Calculated properties

Crystal  Case  Theory  Remark  Net s spin on the atom (in its PAW sphere) [electrons]  Net p spin on the atom (in its PAW sphere) [electrons]  Net d spin on the atom (in its PAW sphere) [electrons]
low-density a-InGaZnO4 (ρ = 5.53 g/cm³)  In atom (neighbours O at 2.08, 2.09, 2.10, 2.11 and 2.23 Å; nearest metal Zn at 3.12 Å; 4.37 Å from the defect) at an O vacancy holding one H (charge 0; as H on metal; the missing O was bonded to 3 In and 1 Ga; nearest metals Ga at 1.9 Å, In at 2.6 Å, In at 2.6 Å, In at 3.2 Å and Ga at 3.2 Å)  r²SCAN  a learned potential made the glass; this form is never the stable one in HSE06  0.001  0.001  0.001